First-principles data

Q: What does PBEsol give for randomly placed Cl atoms on Si sites in nickel monosilicide (Pnma, #62) (Si-site fraction 6%, overall site fraction 3.1/100)?
A: The RMS atomic displacement from lattice sites is 0.08 Å and the greatest principal strain in any simulation cell with respect to the perfect crystal of equal volume, uncertain by ≤2 points is 0.9 %.